DFT results

We ran r2SCAN+rVV10 on a free-standing ZrO$_2$ slab (parent phase: monoclinic P21/c, orientation: ($\bar{1}$11), cation layers: 5) (3 H$_2$O adsorbed on each surface per 44 Å² cell) (remark: not checked against measurements) and found that its surface excess stress parallel to the cell edge of length 6.76 Å (positive values indicate tension) is 1.11 N/m, its surface stress component perpendicular to the 6.76 Å axis (positive in tension) is 1.14 N/m and its absolute in-plane shear surface stress parallel to the 6.76 Å cell edge is 0.02 N/m.